Crystal	Symmetry	Method	Stabilisation energy of spiral magnetic order with respect to the lowest-energy collinear order [meV per magnetic atom]	Spin rotation per unit length along the spiral propagation direction [° per nm]	Spin-spiral wavelength λ [angstrom]	Deviation from collinearity of the nearest mutually rotated spins in the spin spiral [degrees]
Ca₂VO₃	#164	r²SCAN+U	6.5	731	5	60